[HSE] Sr2TiFeO6 in Fm-3m, on the lattice of Sr2RuFeO6: calculated electronic band gap = 0.00 eV
[vdW-DF] Ge₂As₂Te₅ in No. 156, P3m1 configuration, 29% heteroatomic pairs: density of electronic states g(E) within roughly 0.4 eV on either side of the Fermi level = 0.157 states/eV per atom
[r²SCAN] NbTaCSi in No. 160, pressure: 10 GPa: lattice parameter along the a axis = 3.117 Å, c-axis length = 19.25 Å, density = 9.651 g/cm^3, average nearest-neighbor distance = 2.290 Å
[rVV10] W₂Se₃Te in No. 8: calculated direct band gap = 1.145 eV
[DFT-LDA] Rb₂SeCl₃I₃ in No. 160, pressure: 6 GPa: hole effective mass (harmonic mean over directions) = 0.661 mₑ
[GGA-PBE] TaNb₃Bi₄ in No. 25, uniaxially strained by +2% along [001], zero transverse strain: strain energy Es = 3.376 meV/atom, σ (uniaxial, tension positive) = 2.434 GPa
[PET-OMat-S (machine-learned potential)] Zr₂SnPtS₈ in No. 12, C2/m configuration, 33% heteroatomic pairs: mean atomic volume = 23.2 Å3/atom
[GGA-PBEsol] RbMg₂AsSe in No. 119, -0.5% equibiaxial strain in (001): calculated direct band gap = 0.702 eV
[PET-MAD-S 1.6+D3(BJ) (machine-learned potential)] In₄Te₂SeS in No. 156, +0.75% equibiaxial strain in (0001): strain energy Es = 0.781 meV/atom, average of the two in-plane principal stresses (tension taken as positive) = 0.529 GPa
[GGA-PBEsol] Ag₂AuI₃ in No. 164: density = 8.310 g/cm^3, average nearest-neighbor distance = 2.974 Å, lattice parameter along the a axis = 4.214 Å, c-axis length = 10.31 Å, average of the 6 shortest interatomic distances from the I site = 2.978 Å
[RPBE] Zr₄S₅Se₃, 2D sheet, biaxial in-plane strain ε = +3.2%: ionization potential = 6.02 eV
[GFN1-xTB (tight binding)] InGa₄AlN₆ in No. 8, uniaxially strained by +2% along [100]: strain energy Es = 2.017 meV/atom, σ (uniaxial, tension positive) = 2.411 GPa
[r²SCAN+D3(BJ)] WMoSe₂Te₂ in No. 187: lattice parameter along the a axis = 3.416 Å, c-axis length = 13.56 Å, density = 8.399 g/cm^3, average nearest-neighbor distance = 2.628 Å, minimum distance from W to its nearest neighbors = 2.703 Å, maximum first-shell bond length around tungsten = 2.703 Å
[GGA-PBE] Mg₂SSe in No. 160: calculated direct band gap = 2.746 eV
[AM05] TiAgAl2 in Fm-3m: magnetic moment per atom = 0.00 Bohr magnetons per atom
[RPBE] MnCdO₂ in No. 123, lattice fixed to that of MgCdO₂: density of electronic states g(E) within roughly 0.2 eV on either side of the Fermi level = 0.106 states/eV per atom, spin polarisation of the electronic states near the Fermi level = 85.05 %, maximum atom-resolved spin moment = 4.394 μ_B
[GGA-PBE] Fe₃Ni₅ in No. 25, +1% equibiaxial strain in (001): maximum first-shell bond length around nickel = 2.566 Å, strain component in the direction normal to (001) = -0.741 %
[HSE06@PBE] BaSrHf2O6 in Fm-3m: calculated electronic band gap = 5.44 eV
[PBE+D4] AlSb in Pa-3: enthalpy of formation = 0.00 eV atom⁻¹; vs measured: AlSb (zincblende, F-43m): formation enthalpy -50.2 kJ/mol (300 K)
[SevenNet-0 (machine-learned potential)] EuPdPtAs₂ in No. 129, -3% equibiaxial strain in (001): strain energy Es = 8.022 meV/atom, average of the two in-plane principal stresses (tension taken as positive) = -2.300 GPa
[CHGNet 0.3.0 (machine-learned potential)] Ni₃Sb in No. 221: longitudinal wave speed cL in a polycrystal = 5.074 km s⁻¹, transverse acoustic velocity vT in polycrystalline form = 1.991 km s⁻¹, θD from elastic constants = 286.3 K
[MS2] InAlP2 in P-4m2, -0.5% uniaxial strain along [110]: strain energy Es = 0.142 meV/atom, σ (uniaxial, tension positive) = -0.358 GPa
[GGA-PBE] TiTaSi4 in Amm2: density of electronic states g(E) within roughly 0.2 eV on either side of the Fermi level = 0.417 states/eV per atom
[PBE+D3(BJ)] Al₂AsSb in No. 160, applied [11̄00]–[0001] shear of +1.5%: lowest zone-center optical phonon frequency (negative if imaginary) = 57.97 cm^-1
[GGA-PBE] NiAs-type PtSb in No. 194: density of electronic states g(E) within roughly 0.2 eV on either side of the Fermi level = 0.477 states/eV per atom
[SevenNet-0 (machine-learned potential)] Hf4CN2 in I4/mmm: K0 = 208 GPa
[r²SCAN] HfMoO₅ in No. 12, Cm configuration, 86% heteroatomic pairs (remark: doubtful): hole effective mass (harmonic mean over directions) = 1.981 mₑ
[rev-vdW-DF2] GaAlB₂N₄ in No. 156, pressure: 4 GPa: mean atomic volume = 8.0 Å3/atom
[MACE-MPA-0+D3(BJ) (machine-learned potential)] AsSb₃STe₅ in No. 160: Voigt–Reuss–Hill shear modulus = 18.34 GPa, modulus of elasticity (Hill average) = 47.94 GPa, single-crystal elastic constant C11 = 74.29 GPa, single-crystal elastic constant C12 = 27.51 GPa, single-crystal elastic constant C13 = 33.05 GPa, single-crystal elastic constant C33 = 45.83 GPa
[GGA-PBEsol] CoAg₂Al in No. 156, AFM, alternating (101̄0) planes (remark: doubtful: it includes the strain energy of another functional's geometry): E − E(FM start) = 54.84 meV per Co atom
[GGA-PBEsol] Li₂NbBiSe₆ in No. 148, pressure: 3 GPa: mean atomic volume = 20.8 Å3/atom
[GGA-PBE] In₃AlAs₄ in No. 38: enthalpy of formation = -0.28 eV atom⁻¹